Computed values

[r²SCAN+rVV10] SBr₄ (space group Fdd2): density = 4.13 g/cc, signed distance to the hull of all other phases (positive above) = 92 meV atom⁻¹, cohesive energy = 1.75 eV/atom
[r²SCAN] CaSbO2Cl (space group P21/m): density = 3.99 g/cc, signed distance to the hull of all other phases (positive above) = -48 meV atom⁻¹, cohesive energy = 4.61 eV/atom
[an optimally tuned hybrid with spin-orbit coupling] double perovskite Sr₂ScSbO₆ (space group P2₁/c): computed E_gap = 6.6 eV
[r²SCAN] alpha-MnS (space group Fm-3m): shear modulus = 47.6 GPa, tensile modulus = 120 GPa
[r²SCAN+U] LuFe₄Hf₃O₁₂ (lutetium iron hafnium oxide) (space group P1): magnetic moment = 0.0 μ_B/atom
[r²SCAN+D4] N₃S₄Br (space group Cmcm): enthalpy of formation = 0.4 eV/atom
[r²SCAN+rVV10] BeIn2At4 (space group Fd-3m): density = 6.31 g/cc, signed distance to the hull of all other phases (positive above) = 93 meV atom⁻¹
[HSE] LiCuGe₃Te₄ (space group R3m): computed direct band gap = 1.07 eV
[r²SCAN] Li3Ti4O9 (space group C2/m): density = 3.75 g/cc, signed distance to the hull of all other phases (positive above) = 19 meV atom⁻¹, cohesive energy = 6.09 eV/atom, total DOS at the Fermi energy = 0.17 per eV per atom
[r²SCAN] Cs₃Mn₂O₈ (cesium manganese oxide) (space group R3̄m) (remark: the magnetic order is undecided): magnetic moment = 0.1 μ_B/atom
[r²SCAN] α-CsReO4 (space group I41/amd): average volume per atom = 21 A^3/atom
[r²SCAN+U] MnTiF₈ (manganese titanium fluoride) (space group Imm2) (remark: the magnetic order is undecided): magnetic moment = 0.0 μ_B/atom
[r²SCAN] RbGaMo2O8 (space group P-3): K0 = 17 GPa
[GGA-PBE] SrMn₂SiP (space group P4/mmm): magnetic moment = 0.0 μ_B/atom
[r²SCAN+rVV10] SiH3Br (space group Cmc21): density = 2.17 g/cc, signed distance to the hull of all other phases (positive above) = -10 meV atom⁻¹, cohesive energy = 2.90 eV/atom
[r²SCAN+rVV10] RbLu2TaO6 (space group P21/m): density = 8.89 g/cc, signed distance to the hull of all other phases (positive above) = 125 meV atom⁻¹, cohesive energy = 6.83 eV/atom
[RPBE against the same mixture] Pd₃PbBiS₂ (palladium lead bismuth sulfide) (space group R3̄m), compare: mixture: E_RPBE(compound) − E_RPBE(competing-phase mixture) = 20 meV atom⁻¹
[r²SCAN] LiLa₂FeO₆ (lithium lanthanum iron oxide) (space group R3̄): density = 6.46 g/cc, signed distance to the hull of all other phases (positive above) = -91 meV atom⁻¹, cohesive energy = 5.89 eV/atom
[diffusion Monte Carlo on cohesion (with LDA's fixed nodes)] ordered BaSb₀.₅As₀.₅ (space group P2₁2₁2₁): DMC cohesive energy = 3.56 eV/atom
[r²SCAN+rVV10] NaIn₃S₄ (sodium indium sulfide) (space group I422): enthalpy of formation = -0.8 eV/atom
[GGA-PBE] Li₂CoCl₄ (lithium cobalt chloride) (space group Cmmm): magnetic moment = 0.0 μ_B/atom
[r²SCAN+rVV10] RbIn₂Cl₂F₅ (space group I4/mmm): density = 3.97 g/cc, signed distance to the hull of all other phases (positive above) = 83 meV atom⁻¹, cohesive energy = 3.81 eV/atom
[r²SCAN] Zr₄AlAs (zirconium aluminum arsenide) (space group I4mm): computed E_gap = 0.0 eV
[r²SCAN+U] orthorhombic YMnO₃ (space group Pnma): max. atomic moment = 3.35 Bohr magnetons, volume magnetization μ0M = 0.82 T, FM stabilisation energy against the most favourable competing order = 2 meV per magnetic atom [observed: ordered moment = 3.1 μB (orthorhombic, for Mn, helical magnetic structure, neutron diffraction); YMnO3 (hexagonal, P63cm): saturation moment per atom = 0.04 μB (in a saturating field, average per Mn over oxygen-deficient strained film on Al2O3 with coexisting ferromagnetic and antiferromagnetic regions, SQUID magnetometry)]
[HSE] Li₂(OH)Cl (space group Pmma): computed E_gap = 6.9 eV
[GGA-PBE] BaCr₂As₂ (barium chromium arsenide) (space group I4/mmm): enthalpy of formation = -0.5 eV/atom
[r²SCAN] LuPt₂Cd intermetallic (space group I4/mmm): average volume per atom = 18 A^3/atom
[r²SCAN+rVV10] SnSO₄ (space group P2₁/m): magnetic moment = 0.0 μ_B/atom
[HSEsol] Li₂CdGeSe₄ (space group I4̄): computed E_gap = 2.8 eV [observed: Li2CdGeSe4 (orthorhombic): band gap = 2.5 eV]
[r²SCAN+rVV10] SbI₃ (space group Pnma): magnetic moment = 0.0 μ_B/atom
[r²SCAN+rVV10] U6Ni6Sb5As3 (space group R3) (remark: the crystal is unstable): −ΔE_rxn with H2O(s) = 3.05 eV per molecule
[GGA-PBE] Li₂(N₃)Br (space group P4̄m2): enthalpy of formation = -0.6 eV/atom